According to r2SCAN+rVV10, Ir substituting for Pt in Ru2PtGa4 (space group I4/mmm) (1 in 4) has a density of states within about 0.4 eV of the Fermi level of 0.331 states/eV per atom.
At the PET-MAD-S 1.6 (machine-learned potential) level, Rh2Pt7 (space group P-31m) shows a lowest optical phonon at the zone centre (negative if imaginary) of 70.09 cm⁻¹.
At the r2SCAN meta-GGA level, Mg7HgS2Te6 (space group Pm, #6) shows a mean electron mass of 0.20 m_e.
According to DFT (PBEsol), barium thiosilicate (space group P21/m, #11) has a calculated widest gap near the Fermi level of 2.925 eV and a calculated gap between filled and empty levels of 2.925 eV.
According to PET-OMat-S (machine-learned potential), HfTi3C2 (space group P-3m1) has an energy of formation of -0.7 eV/atom.
At the HSE06 hybrid DFT level, a (010)-oriented InGaPAs surface (space group Pmm2, #25) (slab thickness = 6.1 Å) shows an ionization energy of 5.3 eV.
According to WC, the (010) surface of InAl2AsSb2 (space group Imm2) (19.4 Å film) has a surface energy of 0.6 J/m2.
At the DFT (PBEsol) level, a (110)-oriented TaPt2Si3 surface (space group Pmc21, #26) (slab thickness = 10.0 Å) shows a density of states within about 0.2 eV of the Fermi level of 0.396 states/eV per atom.
At the TM level, the (001) surface of BaNCOI (space group Pnma) (17.7 Å film) (remark: doubtful: it includes the strain energy of another functional's geometry) shows a surface energy of 0.4 J/m2.
At the r2SCAN+SOC level, a neutral V vacancy (site 1 of 2) in V3Sn (space group P4/mmm) (32-atom cell) shows a density of states within about 0.4 eV of the Fermi level of 0.902 states/eV per atom.
According to HSE06 hybrid DFT, Mn substituting for Fe in Sr2FeNiO6 (space group Fm-3m) (1 in 4) has a density of states within about 0.4 eV of the Fermi level of 0.187 states/eV per atom and a largest spin moment on one atom of 3.320 μB.
According to DFT (PBEsol), the (100) surface of ScFeSi (space group P4/nmm) (7.8 Å film) has a mean distance to the nearest neighbour of 2.362 Å, a distance between the film's outermost nuclei of 5.916 Å and a shortest distance between two atoms of 2.245 Å.